Simulation summary

DFT (PBEsol) gives YLa intermetallic [P-3m1, no. 164] (remark: doubtful) an electronic DOS in a window of about ±0.2 eV centered on the Fermi energy of 1.837 states/eV per atom and an average band velocity magnitude at E_F of 2.092 10⁵ m/s.
r²SCAN+rVV10 gives CoCN2 [P63/mmc] (-3% biaxial strain in the (0001) plane, other dimensions held) an electronic DOS in a window of about ±0.2 eV centered on the Fermi energy of 0.303 states/eV per atom, a strain energy of 17.86 meV/atom and a direction-averaged in-plane stress σ_ip (positive for tension) of -11.53 GPa.
r2SCAN meta-GGA gives V2Al intermetallic [I4/mmm, no. 139] an electronic DOS in a window of about ±0.2 eV centered on the Fermi energy of 0.831 states/eV per atom and an average band velocity magnitude at E_F of 3.020 10⁵ m/s.
DFT (PBEsol) predicts that La2AgCu intermetallic [Amm2, no. 38] has an electronic DOS in a window of about ±0.2 eV centered on the Fermi energy of 0.938 states/eV per atom, an average band velocity magnitude at E_F of 2.619 10⁵ m/s, a Voigt–Reuss–Hill shear modulus of 11.83 GPa, a Hill-averaged Young's modulus of 33.00 GPa, a polarization-averaged intraband plasma energy of 3.150 eV and an orientationally averaged ρλ figure of merit of 19.01 10⁻¹⁶ Ω m².
r²SCAN+rVV10 gives CaZrPd2 intermetallic [P4/mmm, no. 123] an electronic DOS in a window of about ±0.2 eV centered on the Fermi energy of 0.608 states/eV per atom.
WC gives Ti3Ag intermetallic [Pm-3n, no. 223] ((001) biaxial strain, ε_∥ = -3%, ε_⊥ = 0) an electronic DOS in a window of about ±0.2 eV centered on the Fermi energy of 1.167 states/eV per atom.
r²SCAN+D3(BJ) gives BaRuP (barium ruthenium phosphide) [P4/nmm, no. 129] an electronic DOS in a window of about ±0.2 eV centered on the Fermi energy of 0.581 states/eV per atom.
HSE12s predicts that Ti5In3 intermetallic [Cmmm, no. 65] has an electronic DOS in a window of about ±0.2 eV centered on the Fermi energy of 0.794 states/eV per atom.
HISS gives TiRh2 intermetallic [Cmmm, no. 65] ((001) in-plane biaxial strain of +1%) an electronic DOS in a window of about ±0.2 eV centered on the Fermi energy of 0.427 states/eV per atom, a strain energy of 2.992 meV/atom and a direction-averaged in-plane stress σ_ip (positive for tension) of 3.455 GPa.
DFT-LDA predicts that TiTaWAl intermetallic [Pmmm, no. 47] has an electronic DOS in a window of about ±0.2 eV centered on the Fermi energy of 0.817 states/eV per atom and an average band velocity magnitude at E_F of 3.432 10⁵ m/s.
DFT-LDA gives CaAu3Si (calcium gold silicide) [I4mm, no. 107] an electronic DOS in a window of about ±0.2 eV centered on the Fermi energy of 0.361 states/eV per atom.
DFT (PBEsol) predicts that LaZnAl intermetallic [P-6m2, no. 187] has an electronic DOS in a window of about ±0.2 eV centered on the Fermi energy of 0.961 states/eV per atom, an average band velocity magnitude at E_F of 3.116 10⁵ m/s, a polarization-averaged intraband plasma energy of 3.487 eV, an ab-plane unscreened plasma frequency of 3.329 eV, an intraband plasma energy for polarisation parallel to the c axis of 3.784 eV and an orientationally averaged ρλ figure of merit of 14.69 10⁻¹⁶ Ω m².